When the equilibrium [VO₂Cl₂]⁻(aq) + H₂O ⇌ [VO₂Cl₂(OH)]²⁻(aq) + H⁺(aq) is calculated with ωB97M-V/SMD//B3LYP-D4 with 12 explicit outer waters (remark: this method missed its lab check; the method's mean absolute error on like measurements is 1.6 log units), the negative base-10 logarithm of the acid dissociation constant at 25 °C is 5.6 and the ΔG° of reaction at 25 °C is 32.0 kJ mol⁻¹. When the Mn_Ga–Vac_Ga pair in wurtzite gallium nitride (net spin 3 μB at charge -2 and 4 μB at charge -3) is calculated with hybrid DFT (HSE06) (remark: such values missed their lab check), the emission FWHM at 0 K for hole capture in charge state -3 is 0.39 eV.